When diffusion of interstitial S in GaP (path: the lowest for long-range travel, charge 0) is calculated with PBEsol (remark: not checked against measurements), the lowest eigenvalue of the saddle-point elastic dipole tensor relative to the orientation-averaged ground state (positive for lattice expansion) is -5.2 eV, the intermediate principal component of the activation elastic dipole, saddle point minus orientation-averaged ground state (positive if it expands the crystal) is 4.2 eV and the largest principal value of the saddle-point elastic dipole tensor relative to the orientationally averaged ground-state dipole tensor (positive for lattice expansion) is 5.2 eV. When diffusion of interstitial Ag in rutile GeO2 (path: the lowest for long-range travel along one line, charge +2) is calculated with HSE06 (remark: the supercell may bias an open shell's anisotropy; not checked against measurements), the lowest eigenvalue of the saddle-point elastic dipole tensor relative to the orientation-averaged ground state (positive for lattice expansion) is -1.9 eV, the intermediate principal component of the activation elastic dipole, saddle point minus orientation-averaged ground state (positive if it expands the crystal) is 0.2 eV and the largest principal value of the saddle-point elastic dipole tensor relative to the orientationally averaged ground-state dipole tensor (positive for lattice expansion) is 0.2 eV.